Calculated properties

[DFT-r2SCAN] BaCu₂F₂S₂Sr (P4mm): energy of formation = -2.3 eV/atom